Computed values

* wurtzite-type AlN with indium substituted on 12.5% and lanthanum on 12.5% of the cation sites, stress-free, Al₃₆In₆La₆N₄₈ SQS supercell, one configuration: hybrid DFT (HSE06) longitudinal sound speed along c at open circuit 8.27 km/s
* wurtzite-type GaN with beryllium substituted on 8.33% and germanium on 8.33% of the cation sites, stress-free, Ga₄₀Be₄Ge₄N₄₈ SQS supercell, one configuration: DFT (LDA) (remark: not checked against measurements) longitudinal sound speed along c at open circuit 8.19 km/s
* wurtzite GaN alloyed with Y at 8.33% of the cation sites, (0001) film, -1% biaxial strain, one Ga₄₄Y₄N₄₈ SQS: r²SCAN+rVV10 (remark: not checked against measurements) longitudinal sound speed along c at open circuit 7.68 km/s
* wurtzite GaN alloyed with Lu at 16.7% of the cation sites, (0001) film, +3% biaxial strain, one Ga₄₀Lu₈N₄₈ SQS: DFT (PBEsol) (remark: not checked against measurements) longitudinal sound speed along c at open circuit 6.24 km/s